Calculated properties

HSE06 hybrid DFT gives the Fe_i–Au_Si center in Si (charge 0, spin 3/2, about Cs symmetry, nucleus: Au with 4 Si at 2.33 to 2.47 Å and 1 Fe at 2.56 Å, part of the defect, 2.56 Å from the atom with the most spin) a net unpaired spin inside the atomic Voronoi polyhedron of -0.040 electrons, an atomic s spin population ρs (PAW sphere) of 0.001 electrons, a p-orbital spin population in the atom's PAW sphere of -0.013 electrons and a d-orbital spin population in the atom's PAW sphere of -0.027 electrons. HSE06 hybrid DFT gives the W_Hf–Al_Hf center in monoclinic HfO2 (charge -2, spin 3/2, about C1 symmetry, nucleus: Hf with 7 O at 2.03 to 2.27 Å, 3.12 Å from the atom with the most spin) a net unpaired spin inside the atomic Voronoi polyhedron of 0.008 electrons, an atomic s spin population ρs (PAW sphere) of 0.001 electrons and a d-orbital spin population in the atom's PAW sphere of 0.006 electrons. DD-PBE0 on HSE06 geometries gives the Ti_Hf–La_Zr center in ordered Hf0.5Zr0.5O2 in Pc (polar orthorhombic phase, Hf and Zr in alternate (001) planes, charge -2, spin 1/2, about C1 symmetry, nucleus: Zr with 7 O at 2.05 to 2.26 Å, 3.47 Å from the atom with the most spin) a net unpaired spin inside the atomic Voronoi polyhedron of 0.001 electrons. r2SCAN on HSE06 geometries gives the N_C–C_Si center in 3C-SiC (3C polytype, charge 0, spin 1/2, about C3v symmetry, nucleus: C with 3 C at 1.56 Å, part of the defect and with the most spin) a net unpaired spin inside the atomic Voronoi polyhedron of 0.431 electrons.